First-principles data

Q: What does PBE give for the (10-11) Pt2AuCd surface (R-3m, no. 166)?
A: The surface energy σ is 0.77 J/m².

Q: What does r2SCAN give for the (210) surface of NaF (Pm-3m)?
A: The surface energy σ is 0.56 J/m².

Task: estimate the r2SCAN result for the (11-22) Hg3Te2 surface (P-3m1, no. 164) (remark: perhaps lowered by a distortion).
Answer: surface energy σ 0.13 J/m²

Q: What does r2SCAN give for the (11-21) Ba3Pd2Tl surface (P-3m1, no. 164)?
A: The surface energy σ is 0.39 J/m².

Task: estimate the r2SCAN+rVV10 result for the (001) Nb3Au2 surface (I4/mmm, no. 139).
Answer: surface energy σ 1.96 J/m²

Task: estimate the r2SCAN result for the (0001) LaZr2W3Os3 surface (P-3m1, no. 164) (different surface termination).
Answer: surface energy σ 1.66 J/m²

Task: estimate the PBE result for the (100) Cs4Pt8Cd3Zn surface (P2/m, no. 10) (different surface termination).
Answer: surface energy σ 0.41 J/m²

Task: estimate the r2SCAN result for the (111) CsCl-type YAg surface.
Answer: surface energy σ 1.18 J/m²

Task: estimate the r2SCAN result for the (11-20) HfZr2 surface (P6/mmm, no. 191).
Answer: surface energy σ 1.96 J/m²

Task: estimate the r2SCAN result for the (113) surface of TaNbMo (Fmm2).
Answer: surface energy σ 2.64 J/m²

Q: What does r2SCAN give for the (110) LaIr2B2C surface (I4/mmm, no. 139)?
A: The surface energy σ is 1.72 J/m².

Q: What does r2SCAN give for the (211) Au2Hg2Pb surface (I4/mmm, no. 139)?
A: The surface energy σ is 0.34 J/m².

Q: What does r2SCAN give for the (0001) facet of CuS (cupric sulfide) (R-3m, no. 166)?
A: The surface energy σ is 0.29 J/m².

Q: What does r2SCAN+rVV10 give for the (001) LiRhSb surface (P4/nmm, no. 129)?
A: The surface energy σ is 0.47 J/m².

Task: estimate the rev-vdW-DF2 result for the (01-12) facet of ZnSnF6 (zinc hexafluorostannate) (R-3, no. 148) (different surface termination) (remark: may be polar).
Answer: surface energy σ 1.49 J/m²

Q: What does r2SCAN give for the (001) surface of HfPoS (Pnma)?
A: The surface energy σ is 0.04 J/m².

Q: What does r2SCAN+rVV10 give for the (001) LaB2C2 surface (P4/mbm, no. 127)?
A: The surface energy σ is 1.73 J/m².

Q: What does PBE give for the (001) Ba2Ca2Al3Si3 surface (Amm2, no. 38)?
A: The surface energy σ is 0.19 J/m².

Task: estimate the r2SCAN result for the (001) surface of BaPt2Al2 (I4/mmm) (another cut).
Answer: surface energy σ 0.99 J/m²

Q: What does PBE give for the (211) surface of K2Au (I4/mcm)?
A: The surface energy σ is 0.13 J/m².

Q: What does r2SCAN+rVV10 give for the (20-1) facet of OsGe2 (osmium digermanide) (C2/m, no. 12)?
A: The surface energy σ is 1.48 J/m².

Task: estimate the PBE result for the (10-10) facet of millerite (nickel monosulfide) (R3m, no. 160) (spin-restricted).
Answer: surface energy σ 0.61 J/m²

Task: estimate the r2SCAN result for the (100) surface of PdHg2 (P4/mmm).
Answer: surface energy σ 0.57 J/m²

Task: estimate the r2SCAN result for the (01-11) AcInGe surface (P3m1, no. 156).
Answer: surface energy σ 0.80 J/m²

Q: What does r2SCAN give for the (110) CaPdH surface (P4/mmm, no. 123)?
A: The surface energy σ is 0.73 J/m².

Q: What does r2SCAN give for the (100) Lu2Hf surface (C2/m, no. 12)?
A: The surface energy σ is 1.08 J/m².

Task: estimate the r2SCAN result for the (10-10) surface of La3Mg3Ni2Zn (P-62m) (no spin).
Answer: surface energy σ 0.91 J/m²

Task: estimate the r2SCAN+rVV10 result for the (111) surface of LiTiPtAl (F-43m) (remark: may be polar).
Answer: surface energy σ 1.95 J/m²

Q: What does r2SCAN+rVV10 give for the (001) PtInCl7 surface (C222, no. 21)?
A: The surface energy σ is 0.11 J/m².

Task: estimate the r2SCAN result for the (001) BaLuPt2 surface (Pmmn, no. 59).
Answer: surface energy σ 0.22 J/m²

Task: estimate the r2SCAN result for the (103) SrTh3Au2 surface (P4/mmm, no. 123).
Answer: surface energy σ 0.97 J/m²

Q: What does r2SCAN give for the (210) facet of TiP2 (titanium diphosphide) (Pnma, no. 62) (different surface termination)?
A: The surface energy σ is 1.12 J/m².